Computed values

- a-In–Ga–Zn–O with cation ratio In:Ga:Zn = 1:1:4, Zn atom (bonded to 5 O; to 4 O without the defect; 3.88 Å from the defect) at interstitial H (charge -1; as H on metal; nearest metals Zn at 1.6 Å, Zn at 1.9 Å, Zn at 2.6 Å, Zn at 2.8 Å and Zn at 2.9 Å): LAK on r2SCAN geometries (remark: such values missed their lab check; a learned potential made the glass; usually not the lowest form at this charge; includes a lasting rearrangement of the glass) ⁶⁷Zn C_Q -13.6 MHz
- interstitial H in amorphous In-Ga-Zn oxide (In:Ga:Zn = 1:3:6), 154-atom sample no. 1: HSE06 (relaxed in HSE06) (remark: a learned potential made the glass; not checked against measurements; the RPA puts such levels lower in energy) energy below the CB edge at which the formation energies of the most stable +1 site and the most stable -1 site cross (hydride only for charge -1) -0.32 eV, energy of the conduction band minimum relative to the (+1/-1) transition level, between each charge state's most favourable site -0.17 eV
- amorphous GaZnO_x (Ga/Zn = 2/1), O atom (bonded to 1 Ga and 2 Zn; 2.38 Å from the defect) at interstitial H (charge -1; as H on metal; nearest metals Ga at 1.6 Å, Ga at 2.1 Å, Ga at 2.9 Å, Zn at 3.1 Å and Zn at 3.2 Å): HSE06 on r2SCAN geometries (remark: such values missed their lab check; a learned potential made the glass; usually not the lowest form at this charge; includes a lasting rearrangement of the glass) NQCC C_Q for ¹⁷O 5.54 MHz
- oxygen vacancy in amorphous In–Zn–O (In:Zn = 1:3), 153-atom supercell, sample 2: DD-PBE0 + transition-state theory with r2SCAN prefactors (remark: a learned potential made the glass; not checked against measurements) common logarithm of the defect's diffusion coefficient in cm² s⁻¹, charge state +2, 100 °C -20.7, common logarithm of the defect's diffusion coefficient in cm² s⁻¹, charge state +2, 200 °C -16.4, common logarithm of the defect's diffusion coefficient in cm² s⁻¹, charge state +2, 300 °C -13.6, common logarithm of the defect's diffusion coefficient in cm² s⁻¹, charge state +2, 400 °C -11.7
- a-SiO2 with an OH site density of 4.1 sites/nm², reaction O-H* + MoOF4 → O-MoOF3* + HF at a full inhibitor layer of (dimethylamino)trimethylsilane (bound by SiMe3(NMe2) + H* → SiC3H9* + C2H7N; 2.8 per nm²), less one molecule per cell,, 1.45 nm² supercell, gas pressure 10 Pa: transition-state theory on r2SCAN+rVV10 (remark: not checked against measurements; one patch of a glass that a learned potential made; the slab has a lower form; with estimated vibrations) lg(k_des/s⁻¹) for gaseous product desorption, T = 400 °C 9.8, log10 of the probability of reaction per gas-surface collision at 400 °C -5.3
- monoclinic P21/c Hf0.5Zr0.5O2 doped with 6.25% Si on the cation sites, zero stress, one Hf15Zr15Si2O64 special quasirandom structure (SQS): r2SCAN+rVV10 mean qB(Si) 3.29 e, mean qB(Hf) 2.72 e, mean qB(Zr) 2.68 e, mean qB(O) -1.37 e
- bare a-InGaZnO4 surface, C atom (bonded to 3 H and N; one of 6 alike) of intact adsorbed HfCp(NMe2)3, adsorption density 0.86 nm⁻²: HSE06 ΔSCF on r2SCAN+rVV10 geometries (remark: not checked against measurements; one small patch, and a learned potential made the glass) C 1s binding energy shift vs. C bound to 3 H and N in HfCp(NMe2)3 vapor 0.31 eV
- Al3Lu (Pm-3m), Lu_Al–Al_i complex, most stable of the geometries considered: RPBE + dilute-defect thermodynamics (remark: not checked against measurements) apparent defect formation energy at 300 °C, stoichiometric composition 3.05 eV, apparent defect formation energy at 300 °C, 0.2 at.% excess Al 4.08 eV, apparent defect formation energy at 300 °C, 0.2 at.% excess Lu 1.61 eV
- Au dissolved interstitially in a-Si:H with 10% H, EF at midgap: r2SCAN+rVV10 on r2SCAN geometries (remark: not checked against measurements; a learned potential made the glass; no lower charge was tried) preferred charge state -1 e
- amorphous Al2O3 with 7.2 OH per nm², reaction C6H6O3P* + H* → C6H6 + HO3P* at a full inhibitor layer of phenylphosphonic acid (bound by PhPO3H2 + OH* → PC6H6O3* + H2O; 3.6 per nm²), 1.11 nm² cell: r2SCAN+rVV10 (remark: one patch of a glass that a learned potential made; the slab has a lower form) dTS(H–C) of the bond formed in the reaction 1.39 Å, dTS(P–C) of the bond cleaved in the reaction 2.08 Å, dTS(O–H) of the bond cleaved in the reaction 1.23 Å, lower bound on the magnitude of the imaginary vibrational frequency at the transition state 1402 1/cm, zero-point correction to the energy barrier (ΔZPE‡) -0.16 eV
- As substitution for Si at the (113) TB of C54 TiSi2, substituting on the most compressed Si site, one solute atom per 0.72 nm², with a the shortest axis and c the longest: DFT (r2SCAN) (remark: not checked against measurements) segregation energy E_seg (zero: solute substituting in bulk TiSi2, negative: bound) 0.09 eV
- a-HfO2 with an OH site density of 6.7 sites/nm², HfCl4 adsorbed on a full inhibitor layer of trimethoxy(phenyl)silane (bound by SiPh(OMe)3 + H* → SiC8H11O2* + CH4O; 2.5 per nm²), less one molecule per cell,, cell footprint 1.19 nm²: transition-state theory on rev-vdW-DF2//r2SCAN+rVV10 (remark: not checked against measurements; one patch of a glass that a learned potential made; the reference layer relaxed to a lower form; with estimated vibrations) molecular desorption activation energy from the local Arrhenius slope at 250 °C 2.13 eV, decadic logarithm of the molecular desorption rate constant in s⁻¹ at 150 °C -7.0, decadic logarithm of the molecular desorption rate constant in s⁻¹ at 250 °C -2.2, decadic logarithm of the molecular desorption rate constant in s⁻¹ at 350 °C 1.1
- HCOOH* + F* → HCOO* + HF* step on the (321) surface of Mo: optB88-vdW//rev-vdW-DF2 (remark: not checked against measurements) reaction energy with each species adsorbed separately 0.71 eV
- transition state of the gas-phase reaction MoH2Cp2 + SiCl(OSiH3)3 → MoH2CpCl + Si(OSiH3)3(cyclo[CHCHCHCHCH]), singlet path; second reactant: a molecular model of a chloride; surface modeled: silica: ωB97X-D3(BJ) bond-breaking Mo···C distance 2.21 Å, Mayer bond index of the breaking Mo···C bond 2.46, bond-breaking Si···Cl distance 2.78 Å, Mayer bond index of the breaking Si···Cl bond 0.28, incipient Mo–Cl bond distance 3.31 Å, Mayer bond order between the bond-forming Mo and Cl atoms 0.19
- amorphous In-Ga-Zn oxide (In:Ga:Zn = 2:1:2), O atom (bonded to 3 In at 2.07 to 2.13 Å), defect-free, quenched sample 4: DFT (r2SCAN) (remark: such values missed their lab check; a learned potential made the glass; the sign means little, as η is near 1) NQCC C_Q for ¹⁷O -4.95 MHz, EFG tensor asymmetry 0.99
- the aqueous equilibrium [Cu(H2O)4]⁺ + C3H4N2 ⇌ [Cu(C3H4N2)(H2O)2]⁺ + 2 H2O, ligand, in any protonation state: imidazole: LC-ωPBE-D3(BJ)/SMD//B3LYP-D4 with no outer waters (remark: the same calculation in ωB97M-V/SMD missed its lab check; the method's mean absolute error on like measurements is 8.8 log units) log10 of the stability constant at 25 °C 9.2